Simulation summary

## W in place of one Si atom 5.0 Å below the Si/Ti-terminated TiSi(210) surface, axes b < c < a
r2SCAN+rVV10 on rescaled rev-vdW-DF2 geometries results
remark: the same calculation in rev-vdW-DF2 missed its lab check on pure metals
W-for-Si substitution energy vs. solid tungsten and silicon: 3.41 eV

## single Ru-for-Si substitution in the top atomic plane of the Si/Ti-terminated C54-TiSi₂(131) slab, cell edges a₀ < b₀ < c₀
BEEF-vdW on rescaled rev-vdW-DF2 geometries results
remark: the same calculation in rev-vdW-DF2 missed its lab check on pure metals
Ru-for-Si substitution energy vs. solid ruthenium and silicon: 0.89 eV
E_segr from a like site at 4.6 Å depth to this site (negative if exothermic): -0.49 eV

## Zn in place of one Mo atom 2.3 Å below the Mo/Si-terminated tetragonal MoSi2(110) surface
RPBE on rescaled rev-vdW-DF2 geometries results
remark: the same calculation in rev-vdW-DF2 missed its lab check on pure metals
Zn-for-Mo substitution energy vs. solid zinc and molybdenum: 3.38 eV
E_segr from a like site at 4.6 Å depth to this site (negative if exothermic): -0.29 eV

## ZrSi₂(021) slab with one Pt atom substituted at the Zr site 4.6 Å below its Si-terminated surface, axes c < a < b, Pt relaxes off the site
rev-vdW-DF2 results
remark: this method missed its lab check on pure metals
Pt-for-Zr substitution energy vs. solid platinum and zirconium: 2.75 eV